the aqueous cleavage of the Sn-O bond of Sn(CH3)(OH)2-OSn(OH)2CH3 (a cluster model of a tin-oxo resist) by HBr, 3 further explicit waters, etchant at 1 mol/L, its parts already together, a path on which the metal first binds the new group; ωB97M-V/C-PCM//B3LYP-D4 (remark: this method missed its lab check; includes the metal's uptake of water; the metal may hold too few waters; forms with a further bridge, which can be much lower, were left out); relative Gibbs energy of the pre-reactive complex (25 °C, separated reactants as zero): -49.7 kJ/mol; first transition-state free energy referenced to the reactants at infinite separation (tin–bromine bond formation, 25 °C): -29.6 kJ/mol; Gibbs energy with respect to the infinitely separated reactants of the intermediate with the bond intact and a new group other than water coordinated to the metal at 25 °C: -80.3 kJ/mol; ΔGPC relative to isolated reactants (T = 25 °C): -48.3 kJ/mol
aqueous cleavage of the Ta-N bond of TaO(OH)2-NHTaO(OH)2 (a cluster model of the oxidised surface of a nitride of Ta) by HO2⁻ (keeping its O-O bond), 3 further explicit waters, etchant at 1 mol/L, a path on which the metal first binds the new group; ωB97M-V/SMD//B3LYP-D4 (remark: this method missed its lab check; includes the metal's uptake of water; the metal may hold too few waters; forms with a further bridge, which can be much lower, were left out); relative Gibbs energy of the pre-reactive complex (25 °C, separated reactants as zero): -159.9 kJ/mol; ΔG‡(TS1) vs. separated reactants (Ta–O formation + H transfer, 25 °C): -109.9 kJ/mol; Gibbs energy with respect to the infinitely separated reactants of the intermediate with the bond intact and a new group other than water coordinated to the metal at 25 °C: -174.7 kJ/mol; G(TS2) − G(separated reactants) for the Ta–N bond-breaking step at 25 °C: -127.6 kJ/mol; ΔGPC relative to isolated reactants (T = 25 °C): -176.0 kJ/mol
the aqueous cleavage of the Si-H bond of Si(OSiH3)3-H (a cluster model of silicon's native oxide) by OH⁻, 3 further explicit waters, etchant at 1 mol/L, associative path; PBE0-D3(BJ)/SMD//B3LYP-D4 (remark: this method missed its lab check); relative Gibbs energy of the pre-reactive complex (25 °C, separated reactants as zero): 41.5 kJ/mol; ΔG‡(TS1) vs. separated reactants (Si–O formation + H transfer, 25 °C): 46.2 kJ/mol; Gibbs energy change from the separated reactants to the first intermediate (adduct) at 25 °C: 9.4 kJ/mol; G(TS2) − G(separated reactants) for the Si–H bond-breaking step at 25 °C: 48.9 kJ/mol; free energy of intermediate 2, with the bond cleaved and a new group on the centre, relative to the isolated reactants at 25 °C: 22.3 kJ/mol; free energy at 25 °C of the third activated complex (2 hydrogen transfers) with the separated reactants taken as zero: 24.4 kJ/mol
Si–N scission by HF2⁻(aq) at Si(OH)2-NH in cyclo-Si(OH)2NH(SiH2NH)2 (Si3N4 cluster model), 3 further explicit waters, etchant at 1 mol/L, associative path; PBE0-D3(BJ)/SMD//B3LYP-D4 (remark: this method missed its lab check); relative Gibbs energy of the pre-reactive complex (25 °C, separated reactants as zero): 11.8 kJ/mol; first transition-state free energy referenced to the reactants at infinite separation (silicon–fluorine bond formation, 25 °C): 64.5 kJ/mol; G_rel of the intermediate (adduct, 25 °C, separated reactants as reference): 10.0 kJ/mol; G(TS2) − G(separated reactants) for the Si–N bond-breaking step at 25 °C: 11.3 kJ/mol; ΔGPC relative to isolated reactants (T = 25 °C): -36.6 kJ/mol
acidic Si–C hydrolysis (cluster: SiF3-CH3, model for: low-k SiCOH, etchant: aq. H3O⁺), 2 further explicit waters, etchant at 1 mol/L, associative path; DLPNO-CCSD(T)/CBS//B3LYP-D4 plus ωB97M-V/SMD solvation (remark: this method missed its lab check; probably too high, as the hydronium must stay beside the bond); relative Gibbs energy of the pre-reactive complex (25 °C, separated reactants as zero): 38.2 kJ/mol; G_rel of the intermediate (adduct, 25 °C, separated reactants as reference): 71.0 kJ/mol; Gibbs energy of the second transition state relative to the separated reactants (Si-O forms, Si-C breaks and 2 H transfers, 25 °C): 198.8 kJ/mol; ΔGPC relative to isolated reactants (T = 25 °C): -25.3 kJ/mol
the aqueous cleavage of the Si-N bond of Si(NHSiH3)2(OH)-NHSiH3 (a cluster model of silicon nitride) by water (helped by H2SO4), 3 further explicit waters, etchant at 1 mol/L, its parts already together, associative path; ωB97M-V/C-PCM//B3LYP-D4 (remark: this method missed its lab check); relative Gibbs energy of the pre-reactive complex (25 °C, separated reactants as zero): 20.3 kJ/mol; first transition-state free energy referenced to the reactants at infinite separation (silicon–oxygen bond formation, 25 °C): 24.9 kJ/mol; Gibbs energy change from the separated reactants to the first intermediate (adduct) at 25 °C: 22.0 kJ/mol; G(TS2) − G(separated reactants) for H transfer at 25 °C: 26.6 kJ/mol; ΔG(IM2) relative to isolated reactants (adduct, T = 25 °C): 24.5 kJ/mol; free energy at 25 °C of the third activated complex (2 hydrogen transfers) with the separated reactants taken as zero: 33.5 kJ/mol
aqueous Si-N scission with HF2⁻ as the etching species (Si(NH2)3-NHCH3 cluster for SiCN), 3 further explicit waters, etchant at 1 mol/L, associative path; ωB97M-V/SMD//B3LYP-D4 (remark: this method missed its lab check); relative Gibbs energy of the pre-reactive complex (25 °C, separated reactants as zero): 8.4 kJ/mol; first transition-state free energy referenced to the reactants at infinite separation (silicon–fluorine bond formation, 25 °C): 29.3 kJ/mol; G_rel of the intermediate (adduct, 25 °C, separated reactants as reference): -28.9 kJ/mol; G(TS2) − G(separated reactants) for the Si–N bond-breaking step at 25 °C: -9.2 kJ/mol; ΔGPC relative to isolated reactants (T = 25 °C): -51.1 kJ/mol
the aqueous oxidation of the Si-H bond of Si(SiH3)(SnH3)(OH)-H (a cluster model of SiGeSn) by HO2⁻, 3 further explicit waters, etchant at 1 mol/L, multistep oxidation; ωB97M-V/SMD//B3LYP-D4 (remark: this method missed its lab check); relative Gibbs energy of the pre-reactive complex (25 °C, separated reactants as zero): -8.2 kJ/mol; first transition-state free energy referenced to the reactants at infinite separation (silicon–oxygen bond formation, 25 °C): 19.8 kJ/mol; G_rel of the intermediate (adduct, 25 °C, separated reactants as reference): -0.1 kJ/mol; ΔGPC relative to isolated reactants (T = 25 °C): -449.4 kJ/mol